DFT results

gas-phase reaction CoH(CO)4 → Co(CO)4 + H
functional: ωB97M-V//PBE0-D3(BJ)
remark: not checked against measurements; unsure, as CCSD(T) disagrees
bond dissociation enthalpy, ΔH_298: 249.6 kJ/mol
Gibbs energy change on reaction at 298 K and 1 bar: 212 kJ/mol
Gibbs energy change on reaction at 500 K and 1 bar: 186 kJ/mol
Gibbs energy change on reaction at 700 K and 1 bar: 160 kJ/mol

bare tungsten(110), tetraisopropoxohafnium adsorbed on a full inhibitor layer of bis(dimethylamino)dimethylsilane (bound by SiMe2(NMe2)2 → SiC4H12N* + C2H6N*; 1.3 per nm²), less one molecule per cell,, 1.48 nm² surface unit cell, gas-phase pressure of 10 Pa
functional: transition-state theory on optB88-vdW//r²SCAN+rVV10
remark: not checked against measurements; with estimated vibrations
log10 of the equilibrium site occupancy (fraction of sites) by the intact molecule at 250 °C, neglecting reactions: 0.0

Re on Zr's site in free-standing monolayer ZrNCl (β)
functional: HSE06 hybrid DFT
remark: the spin is unsure; such sites, shapes and spins missed their lab check
net spin polarization N_↑ − N_↓ in the -1 charge state: 0.0 μ_B

clean Si(001)-2×1, band of the antisymmetric Si-H stretch of SiH2 bonded to C and Ge (one mode per cell) at the reacting site after the step SiH3CH3(g) → SiH2CH3* + H* (at neighbouring atoms of two dimers in one row (bare Si and bare Ge)), 2.4 nm² cell
functional: GGA-PBEsol
remark: the product may have lower forms
average interatomic distance in the bonds that stretch: 1.499 Å

fluorinated monoclinic ZrO2(-111), with 18.0 F per nm², ligand transfer F* + Si(CH3)4 → CH3* + SiF(CH3)3, which hands CH3 to a top Zr atom (originally bonded to 5 F and 3 O), 1.33 nm² cell
functional: r²SCAN+rVV10
remark: this method missed its lab check on barriers; a higher saddle may lie on the way; a lower path may exist; other bonds change too; the starting site has a lower form; the surface is metastable, as it has a lower form
ΔE‡ relative to the adsorbed state: 1.59 eV
energy of the TS referenced to the separated reactants: 1.19 eV
reverse activation energy from the adsorbed products: 1.00 eV

gas-phase dissociation ZnEt2(NHMe2) → ZnEt(NHMe2) + C2H5
functional: B2GP-PLYP-D3(BJ)//ωB97X-D3(BJ)
remark: not checked against measurements
BDE at 0 K: 2.85 eV

Heusler YPd₂Pb, r2SCAN-relaxed structure
functional: HSE06 hybrid DFT
remark: the lattice has imaginary phonons at 295 K in one or more functionals
ρλ at constant λ: 13.4 ×10⁻¹⁶ Ω m²

the gas-phase dissociation Hf(OMe)4(PH3)⁻ → Hf(OMe)4⁻ + PH3
functional: ωB97M-V//ωB97X-D3(BJ)
remark: not checked against measurements; the ion is at best metastable
0 K dissociation energy: 0.33 eV

Ge(100)-(2×1), with one Cl on each dimer atom, etch step (*Ge)2GeCl2 → the surface without it + GeCl2(g) (GeCl2 leaving; once the site has reacted with 1 HCl), 1.28 nm² cell
functional: HSE06-D3(BJ)//r²SCAN+rVV10
remark: r2SCAN+rVV10 missed its lab check on barriers; a lower path may exist; includes the strain of a crowded layer
activation barrier: 1.59 eV
reverse barrier from an intermediate: 0.73 eV
max_(i<j) (Ej − Ei) along the reaction path, including desorption: 2.12 eV

Si0.5Ge0.5(100)-(2×1), with one H on each dimer atom, etch step (*Ge)(*GeH)(*Si)SiH + Cl2(g) → (*Ge)(*Si)SiHCl + *GeHCl (Cl2 breaking the Si-Ge dimer bond), at a site where one Si atom starts bonded to H at 1.49, Si at 2.36, Ge at 2.40, Ge at 2.45 Å, 1.22 nm² cell
functional: transition-state theory on RPBE//r²SCAN+rVV10
remark: r2SCAN+rVV10 missed its lab check on barriers; a lower path may exist; one random arrangement of the alloy
log10 of the rate in s⁻¹ at which a free site reacts over the barrier with the gas at 1 Torr, 25 °C: -5.1
log10 of the rate in s⁻¹ at which a free site reacts over the barrier with the gas at 1 Torr, 250 °C: -1.6
log10 of the rate in s⁻¹ at which a free site reacts over the barrier with the gas at 1 Torr, 600 °C: 0.4

RhCl₂* → RhCl* + Cl* on Rh(111) precovered with 15.9 Si/nm², surface cell area 1.01 nm²
functional: rev-vdW-DF2
remark: this method missed its lab check on clean surfaces' barriers
reverse barrier referenced to the products adsorbed separately: 0.31 eV
ΔETS relative to the clean surface (gas-phase reference for both): -0.64 eV

electron-induced heterolytic cleavage NiOBr → NiBr⁺ + O⁻ in the gas phase
functional: PBE0-D3(BJ)//ωB97X-D3(BJ)
remark: not checked against measurements; a ground state's spin is unsure
thermochemical threshold at 0 K: 10.86 eV

single interstitial Si atom in a-Ti₃₇Al₂₇C₃₆, relaxed from the largest voids, site-averaged
functional: r2SCAN meta-GGA
remark: a learned potential made the glass
magnetic moment of Si at rest: 0.0 μ_B
dNN of Si at its relaxed site: 2.13 Å

bare, unpassivated (-111) surface of the monoclinic polymorph of HfO₂, surface Hf atom (bonded to 6 O, and to F of the adsorbate; 1.3 Å below the adsorbate-free surface's top heavy atom; one of 2 alike) beside intact adsorbed WF6, adsorbed at an areal density of 0.76/nm²
functional: PBEsol ΔSCF on r²SCAN+rVV10 geometries
remark: its lab check passed, but had no case like this; its calibration, in a metal, may not carry over; at best metastable, as a reacted form is lower; less sure for a transition metal in a compound
Hf 4f7/2 core-level binding energy (CLBE, from the surface's pre-adsorption vacuum level, aligned to one measured peak): 21.38 eV

Σ5 (210)[001] symmetric tilt grain boundary in rutile SnO2
functional: GGA-PBEsol
remark: not checked against measurements; may depend on the cell's size
work of separation per unit area: 1.45 J m-2

gas-phase electron-impact dissociative ionization e + C₆HF₅ → C₆F₅⁺ + H + 2e, parent molecule: pentafluorobenzene
functional: PBE0-D3(BJ)//ωB97X-D3(BJ)
remark: a ground state's spin is unsure
thermochemical threshold at 0 K: 14.44 eV

tetragonal HfSiO₄ (#141), B(Si) center, charge +1, spin 1, about C2v symmetry, nucleus: Hf with 8 O at 2.11 to 2.28 Å, 3.99 Å from the atom with the most spin
functional: PBEsol on HSE06 geometries
remark: a lower, rearranged state exists; another electronic state than HSE06's; the isotropic part lacks core polarization
Hf-177 isotropic HFCC: -3.03 MHz
b(¹⁷⁷Hf) in A∥ = a + 2b: -0.01 MHz

gaseous Mo(MeCp)⁻, septet, anion of: (methylcyclopentadienyl)molybdenum
functional: ωB97X-D3(BJ)
shortest center-to-ligand Mo-C distance: 2.564 Å
maximum centre-to-ligand Mo–C distance: 2.575 Å

monoclinic ordered Sc₀.₁₂₅Al₀.₈₇₅N (#8), C(N) center, ordered alloy, 4b site with 3 Al and 1 Sc nearest neighbors at an average distance of 1.91 Å
functional: DD-RSH-CAM
remark: a further charge may be stable; this method missed its lab check
lowest thermodynamically stable charge state: -1 e

perovskite polymorph of PrAlO₃, fully relaxed, R-3c, pseudocubic setting, a ≤ b ≤ c
functional: DFT-LDA
remark: not checked against measurements
average M–X–M angle between connected octahedra: 165.8 °
max(abs(α − 90°), abs(β − 90°), abs(γ − 90°)): 0.4 °

amorphous In-Ga-Zn oxide (In:Ga:Zn = 2:1:1), O atom (bonded to 1 In, 1 Ga and 1 Zn; to 2 In and 1 Zn without the defect; 3.89 Å from the defect) at an O vacancy holding one H (charge -1; as H on metal; the missing O was bonded to 1 In, 1 Ga and 1 Zn; nearest metals Zn at 1.9 Å, In at 2.2 Å, Ga at 2.4 Å, Ga at 3.0 Å and Ga at 3.4 Å)
functional: r2SCAN meta-GGA
remark: such values missed their lab check; a learned potential made the glass; metals trap two of the electrons, and in HSE06 such forms are almost never as stable as charge +1; includes a lasting rearrangement of the glass
¹⁷O quadrupole coupling constant (C_Q): 4.24 MHz
quadrupolar asymmetry parameter ηQ: 0.73

initially clean Ag(111) after adsorption of 10.4 I atoms per nm², 0.86 nm² surface cell
functional: r²SCAN+rVV10
remark: a rebuilt layer, which a real surface needn't reach; this method missed its lab check on level shifts
surface work function: 5.50 eV
ΔWF vs. unmodified surface: 1.00 eV

substitutional nitrogen impurity (N_O) in amorphous In-Ga-Zn-O of composition In:Ga:Zn = 3:1:2, former O site (4 × In, originally 2.10, 2.18, 2.21, 2.27 Å), EF at CB edge, vs. 1/2 N₂ and 1/2 O₂
functional: r2SCAN meta-GGA
remark: a learned potential made the glass; not checked against measurements, and a related check on crystals missed; one site in one model
formation energy at charge -1: 4.42 eV

bare C54-TiSi2(001), surface Ti atom (bonded to H and 8 Si, and to C and Al of the adsorbate; 0.1 Å above the adsorbate-free surface's top heavy atom) beside intact adsorbed AlMe2(OiPr), coverage 0.64 per nm²
functional: RPBE ΔSCF on r²SCAN+rVV10 geometries
remark: its lab check passed, but had no case like this; the thin slab distorts; the surface is metastable, as it has a lower form; its calibration, in a metal, may not carry over; a bond of the surface opens
binding energy Eb of the titanium 2p3/2 level with respect to the Fermi energy after calibration to one experimental line: 454.02 eV

β-Si3N4 (P63/m), interstitial N, charge 0, spin 1/2, about Cs symmetry, nucleus: Si with 4 N at 1.68 to 1.71 Å, 1.68 Å from the atom with the most spin
functional: PBEsol on HSE06 geometries
remark: the isotropic part lacks core polarization
isotropic part of the ²⁹Si hyperfine tensor: 12.6 MHz
anisotropic ²⁹Si hyperfine constant b (A∥ = a + 2b): -1.30 MHz

an isolated pair of neutral Na and Lu atoms, lowest electronic state found
functional: scalar-relativistic r²SCAN
HOMO eigenvalue at an interatomic distance of 1.2 Å: -2.41 eV
HOMO eigenvalue at an interatomic distance of 1.3 Å: -2.27 eV
HOMO eigenvalue at an interatomic distance of 1.4 Å: -2.49 eV
HOMO eigenvalue at an interatomic distance of 1.5 Å: -2.66 eV
HOMO eigenvalue at an interatomic distance of 1.6 Å: -2.75 eV
HOMO eigenvalue at an interatomic distance of 1.8 Å: -2.87 eV

gas-phase ion-pair formation e⁻ + SbEtCl2 → SbCl2⁻ + C2H5⁺ + e⁻
functional: B2GP-PLYP-D3(BJ)//ωB97X-D3(BJ)
remark: not checked against measurements; a ground state's spin is unsure
thermochemical threshold at 0 K: 8.64 eV

C at the Ru(0001)/TiN(111) coincidence interface with Ti-terminated TiN, Γ = 1/1.01 atoms/nm², 16:13 interface supercell, twisted by 13.9°, TiN lattice strained 0.3% and 0.3%
functional: GGA-PBEsol
remark: not checked against measurements; an idealized interface, with no sites tried inside the TiN
segregation energy from interstitial solution in bulk ruthenium to the energetically most favourable site (negative if bound): -1.97 eV

B-Ta₂O₅, Ir(Ta) center
functional: DD-RSH-CAM
remark: spin-orbit coupling matters here, and is left out; less sure for a partly filled d or f shell; a charge may not be stable
transition level ε(+3/+2) measured from the VBM: 1.36 eV
transition level ε(+3/+2) measured down from the CBM: 4.29 eV
transition level ε(+2/+1) measured from the VBM: 1.38 eV
transition level ε(+2/+1) measured down from the CBM: 4.27 eV

hexagonal Ti₅Si₃ (#193), Auᵢ center
functional: RPBE on r²SCAN geometries
remark: not checked against measurements; it pushes an atom of Si off its site
solution energy of Au relative to bulk Au: 1.23 eV

one Fe atom on free-standing monolayer 1T-HfS2 with two S vacancies, one in each face and as close as they can be
functional: r²SCAN+rVV10
remark: this method missed its lab check
maximum binding energy over all sites, relative to the free atom (positive = bound): 4.24 eV
energy of the transition state for crossing the sheet, with the free atom as zero: -2.27 eV
relative energy of the deepest site (zero: Fe atom in its bulk): 0.65 eV
energy relative to bulk Fe at the transition state for passing through: 2.62 eV
ΔE at the most stable site, relative to an adatom on the defect-free sheet: -0.63 eV
energy relative to an adatom on the pristine sheet at the transition state for passing through: 1.34 eV

gas-phase dissociation PCl2(NHMe) → PCl(NHMe) + Cl
functional: PBE0-D3(BJ)//ωB97X-D3(BJ)
remark: not checked against measurements
BDE at 0 K: 3.48 eV